Simulation summary

With PET-OMAD-S (machine-learned potential), we obtain for orthorhombic AlTaO4 (space group Cmmm) a lowest zone-center optical phonon frequency (negative if imaginary) of 121.4 1/cm.
Calculations on 4H-ZnS (+1.6% biaxial strain in the (0001) plane) with Stillinger-Weber (force field) yield a lowest zone-center optical phonon frequency (negative if imaginary) of 58.56 1/cm.
With PET-OMat-S (machine-learned potential), we obtain for monoclinic Ni3Cd3S4 (space group Pm) a lowest zone-center optical phonon frequency (negative if imaginary) of 30.88 1/cm.
Calculations on rhombohedral Cs4PtPd (space group R-3m) with PBEsol yield a lowest zone-center optical phonon frequency (negative if imaginary) of 28.35 1/cm.
Calculations on Ruddlesden-Popper Ba2SnO4 (+3% biaxial strain in the (001) plane, other dimensions held) with PBEsol yield a lowest zone-center optical phonon frequency (negative if imaginary) of 73.67 1/cm.
Calculations on tetragonal Ba2Co2OS2F2 (space group I4/mmm) with PET-OMat-S (machine-learned potential) yield a lowest zone-center optical phonon frequency (negative if imaginary) of 71.84 1/cm.
Calculations on LaLuO3 (space group P3m1) (-0.8% biaxial strain in the (0001) plane) with PBEsol yield a lowest zone-center optical phonon frequency (negative if imaginary) of 100.2 1/cm.
Calculations on rhombohedral LiAlS2 (space group R3m) with PBE+D3(BJ) yield a lowest zone-center optical phonon frequency (negative if imaginary) of 83.60 1/cm.
With PET-MAD-S 1.6+D3(BJ) (machine-learned potential), we obtain for Hf2SSe3 (space group P3m1) a lowest zone-center optical phonon frequency (negative if imaginary) of 18.91 1/cm.
Calculations on hexagonal CdTe (space group P6_3mc) with PBE yield a lowest zone-center optical phonon frequency (negative if imaginary) of 27.32 1/cm.
Calculations on CsCl-type NiAl (+1.6% biaxial strain in the (110) plane, other dimensions held) with PET-MAD-S 1.6 (machine-learned potential) yield a lowest zone-center optical phonon frequency (negative if imaginary) of 274.6 1/cm.
With MACE-MPA-0 (machine-learned potential), we obtain for tetragonal La2GaAlSe6 (space group P4/mmm) a lowest zone-center optical phonon frequency (negative if imaginary) of -89.09 1/cm.
With LDA, we obtain for cubic Na3PSe4 (space group I-43m) (on the lattice of Na3SbSe4) a lowest zone-center optical phonon frequency (negative if imaginary) of 59.09 1/cm.
With PBE, we obtain for tetragonal Ca4PBiO (space group I4mm) a lowest zone-center optical phonon frequency (negative if imaginary) of 76.95 1/cm.
Calculations on SnSi3Ge4 (space group Pmm2) (-1% biaxial strain in the (001) plane) with GFN1-xTB (tight binding) yield a lowest zone-center optical phonon frequency (negative if imaginary) of 45.06 1/cm.
Calculations on L12 Pd3Sn (space group Pm-3m) with PET-OMAD-S (machine-learned potential) yield a lowest zone-center optical phonon frequency (negative if imaginary) of 114.0 1/cm.
Calculations on beta-SnSe (space group Cmcm) (+2% biaxial strain in the (010) plane, other dimensions held) with LDA yield a lowest zone-center optical phonon frequency (negative if imaginary) of -51.56 1/cm.
With LDA, we obtain for monoclinic Rb2Cu2Cl3Br3 (space group Cm) (remark: doubtful) a lowest zone-center optical phonon frequency (negative if imaginary) of 46.76 1/cm.
With PBE, we obtain for cubic perovskite CsCdF3 (space group Pm-3m) (+3% biaxial strain in the (111) plane, other dimensions held) a lowest zone-center optical phonon frequency (negative if imaginary) of 58.34 1/cm, an orientationally averaged electronic relative permittivity εr,∞ of 2.576, an isotropically averaged refractive index n(λ → ∞) of 1.605 and a linear birefringence (e-ray index minus o-ray index) of -0.003.
With PBEsol, we obtain for tetragonal PtS (space group P4_2/mmc) (-2% biaxial strain in the (001) plane) a lowest zone-center optical phonon frequency (negative if imaginary) of 106.7 1/cm.
With PET-OMAD-S (machine-learned potential), we obtain for trigonal InAlSb2 (space group P3m1) (+1% uniaxial strain along [11-20]) a lowest zone-center optical phonon frequency (negative if imaginary) of 39.02 1/cm.
With PBEsol, we obtain for cubic PbTiO3 (started as Pmmm) a lowest zone-center optical phonon frequency (negative if imaginary) of -147.9 1/cm and an orientationally averaged electronic relative permittivity εr,∞ of 8.637. In experiments on PbTiO3 (P4mm), the electronic permittivity is 7 (300 K).
Calculations on hexagonal RbPb2PBr2 (space group P-6m2) with PBE yield a lowest zone-center optical phonon frequency (negative if imaginary) of 31.34 1/cm.
With PBEsol, we obtain for Ga2AlAs3 (space group Imm2) (-0.8% biaxial strain in the (001) plane) a lowest zone-center optical phonon frequency (negative if imaginary) of 72.98 1/cm.